Calculated properties

compound & symmetry & system & experiment & theory & remark & result \\
\hline
ScAl3O6 & Cm, No. 8 & - & - & mBJ & - & hole mass (harmonic mean over directions) 5.046 m_e \\
Ba3ZrHf2O9 & P4/mmm, No. 123 & +1% biaxial strain in the (001) plane, other dimensions held & - & DFT-PBE & doubtful & hole mass (harmonic mean over directions) 1.206 m_e \\
KLi2BN2 & I4/mmm & - & - & DFT-PBEsol & - & hole mass (harmonic mean over directions) 1.210 m_e \\
Hf2ZrTiO8 & I-4, No. 82 & +1.2% biaxial strain in the (100) plane & - & DFT-PBEsol & - & hole mass (harmonic mean over directions) 1.815 m_e; energy relative to the unstrained cell 2.230 meV/atom; mean in-plane stress, positive in tension 2.858 GPa \\
WMoS2Se2 & Pm, No. 6 & - & - & PBE+D3(BJ) & - & hole mass (harmonic mean over directions) 0.761 m_e \\
Mg4SnSiO8 & P2/m, No. 10 & at 6 GPa & - & DFT-PBE & - & hole mass (harmonic mean over directions) 1.761 m_e \\
Sb4GaVO10 & Cm, No. 8 & - & - & DFT (LDA) & doubtful & hole mass (harmonic mean over directions) 3.129 m_e \\
SiO2 & P6222 & - & - & DFT-PBEsol & doubtful & hole mass (harmonic mean over directions) 2.766 m_e \\
Li2PbTiO4 & I-4m2, No. 119 & at 2 GPa & - & DFT-PBE & - & hole mass (harmonic mean over directions) 0.701 m_e \\
Be3MgO4 & Pm, No. 6 & - & - & rSCAN & doubtful & hole mass (harmonic mean over directions) 1.774 m_e \\
GaBPSb & P3m1 & - & - & DFT-PBEsol & - & hole mass (harmonic mean over directions) 0.241 m_e \\
H2ZnSO5 & P-1, No. 2 & - & - & DFT-PBEsol & - & hole mass (harmonic mean over directions) 1.948 m_e \\
Ag2PbO2 & C2/c, No. 15 & -4.5% biaxial strain in the (001) plane & - & DFT-PBE & doubtful & hole mass (harmonic mean over directions) 1.044 m_e \\
wurtzite MgTe & - & +1.5% biaxial strain in the (0001) plane & - & rSCAN & - & hole mass (harmonic mean over directions) 0.443 m_e \\
Sn3Si3N8 & Pm, No. 6 & +2.4% biaxial strain in the (010) plane & - & DFT-PBEsol & doubtful & hole mass (harmonic mean over directions) 1.792 m_e \\
CdCrO4 & I41/amd & - & - & DFT-PBEsol & - & hole mass (harmonic mean over directions) 2.808 m_e \\
VNi2AlO6 & R3 & - & - & DFT-PBE & doubtful & hole mass (harmonic mean over directions) 2.080 m_e \\
SnI2 & - & sheet & - & MS2 & - & hole mass (harmonic mean over directions) 0.950 m_e \\
In2GeSiO7 & Cm, No. 8 & - & - & DFT-PBEsol & doubtful & hole mass (harmonic mean over directions) 2.243 m_e \\
In3AlN4 & Pm, No. 6 & +1.5% biaxial strain in the (100) plane, other dimensions held & - & PBE+D3 & - & hole mass (harmonic mean over directions) 0.187 m_e \\
gamma-GaSe & R3m, No. 160 & -1% biaxial strain in the (0001) plane & GaSe (phase not stated): hole mass = 0.5 m_e (density-of-states, approximate value, p-type, Hall constant) & DFT-r2SCAN & - & hole mass (harmonic mean over directions) 0.336 m_e \\
CaAl2HfO6 & R32 & - & - & DFT-PBE & - & hole mass (harmonic mean over directions) 0.924 m_e \\
S & P3221, No. 154 & -0.75% biaxial strain in the (0001) plane & - & r2SCAN+D3(BJ) & - & hole mass (harmonic mean over directions) 1.412 m_e; energy relative to the unstrained cell 0.362 meV/atom; mean in-plane stress, positive in tension -0.199 GPa \\
ZrGeSi2O8 & C2/m, No. 12 & - & - & DFT-PBEsol & - & hole mass (harmonic mean over directions) 1.489 m_e \\
C & Ia-3 & +2.4% biaxial strain in the (110) plane & C (diamond, Fd-3m): hole mass = 1.1 m_e (single crystal, 1e+16 carriers per cm³, 300 K, type IIb, p-type, optical) & DFT-r2SCAN & - & hole mass (harmonic mean over directions) 0.466 m_e; energy relative to the unstrained cell 21.32 meV/atom; mean in-plane stress, positive in tension 24.52 GPa \\
CdZn3O4 & Amm2, No. 38 & - & - & PW91 & - & hole mass (harmonic mean over directions) 0.249 m_e \\
CdMn2ZnTe4 & R3m & -0.8% uniaxial strain along [11-20] & - & PW91 & - & hole mass (harmonic mean over directions) 0.205 m_e; largest spin moment on one atom 4.713 μB \\
MgZnS2 & Cm, No. 8 & - & - & mBJ & - & hole mass (harmonic mean over directions) 0.813 m_e \\
cubic BaTiO3 & - & - & - & PBEsol+U & doubtful & hole mass (harmonic mean over directions) 1.074 m_e \\
diopside (CaMgSi2O6) & - & +1% biaxial strain in the (001) plane & - & DFT-r2SCAN & doubtful & hole mass (harmonic mean over directions) 1.996 m_e \\
cubic BaSnO3 & Pm-3m, No. 221 & -1% uniaxial strain along [001] & - & PBE+SOC & doubtful & hole mass (harmonic mean over directions) 0.979 m_e \\
KSbSe2 & P2/c, No. 13 & +4.5% uniaxial strain along [001], other dimensions held & - & DFT-PBE & - & hole mass (harmonic mean over directions) 1.626 m_e; energy relative to the unstrained cell 7.951 meV/atom; uniaxial stress, positive in tension 1.598 GPa \\